DFT results

When (1,3-cyclohexadiene)(p-cymene)ruthenium adsorbed on a full inhibitor layer of bis(dimethylamino)dimethylsilane (bound by SiMe2(NMe2)2 → SiC4H12N* + C2H6N*; 1.1 per nm²), less one molecule per cell, on bare TiN(100) slab (at a gas pressure of 10 Pa, in a 1.78 nm² simulation cell) is calculated with transition-state theory on optB88-vdW//r2SCAN+rVV10 (remark: not checked against measurements; with estimated vibrations), the log10 of the equilibrium fractional coverage by the intact molecule, ignoring reactions (250 °C) is -1.6.